{"formula": "MoRu2Si", "sg": "P4/mmm", "case": "(110) surface, film thickness 6.0 Å", "xc": "PBEsol", "workfunction [eV]": 4.8}